Calculated properties

lead metaantimonate [P-31m] by DFT (r2SCAN) → average Bader charge of Pb 1.56 e, average Bader charge of Sb 3.04 e, average Bader charge of O -1.27 e
CuFeS4 [P2/m] by DFT (r2SCAN) → cell volume per atom 14.9 Å³ per atom
ErRhSi [Pnma] by DFT (r2SCAN) → interband ε2 at 0.5 eV 36, interband ε2 at 0.75 eV 33, interband ε2 at 1 eV 32, interband ε2 at 1.25 eV 23, interband ε2 at 1.5 eV 18, interband ε2 at 2 eV 13
CsFeScTe3 [P21/m] by r2SCAN+rVV10 shifted to the HSE06 gap → refractive index at 589 nm for light polarized at 27° to a 2.60, index of refraction along b at a wavelength of 589 nm 2.80, RI at 589 nm (51° from the c axis) 3.23
Ru2WAl [Fm-3m] by DFT (r2SCAN) → calculated band gap 0.00 eV
NiFePa2O8 [I-4] by hybrid DFT (HSE06) → calculated band gap 2.47 eV
SrMg3Pd2 [P6/mmm] by DFT (r2SCAN) → σ_abs/V for a small spherical nanoparticle in water at λ = 400–700 nm 40 μm²/μm³, σ_abs/V for a small spherical nanoparticle in water at λ = 700–1350 nm 3.5 μm²/μm³
YScZn17 [R3m] by DFT (r2SCAN) → maximum ρλ over the transport axes 20.3 ×10⁻¹⁶ Ω m²
Ca2Cu3Al [P63/mmc] by DFT (r2SCAN) → average QTAIM atomic volume of Ca 13.8 Å³, average QTAIM atomic volume of Cu 21.0 Å³, average QTAIM atomic volume of Al 17.5 Å³
C19H19NO [Cc] by r2SCAN + SOC → VB spin splitting 0.00 meV, conduction-band spin splitting 0.00 meV
Sr3TlBi2 [Immm] by r2SCAN+rVV10 → wavelength of the reflectance dip 570 nm, R_min at the reflectivity dip 47 %
LaNi2Sn [Pmma] by DFT (r2SCAN) → ε1 at 633 nm -0.33, imaginary part of the dielectric function at 633 nm 16